DFT results

When YBiCo2Se5 (Pm) is calculated with r2SCAN+rVV10, the ρ_calc is 6.19 g/cm3, the ΔE vs. competing phases is 56 meV/atom and the E_coh is 4.18 eV/atom. We ran DFT-r2SCAN on Mn2Ga6P (P4/mmm) and found that its ρ_calc is 5.94 g/cm3, its ΔE vs. competing phases is 209 meV/atom, its E_coh is 3.02 eV/atom and its D(EF) is 0.25 per eV per atom.